First-principles data

Task: estimate the r2SCAN+rVV10 result for a neutral P atom on N's site in otherwise bare AlN(0001) with a 2x2 array of Al adatoms (lateral cell size 1.00 nm²).
Answer: Hirshfeld charge of the P atom (in the second atomic layer) -0.19 e and Hirshfeld charge of the P atom (in the sixth atomic layer) -0.21 e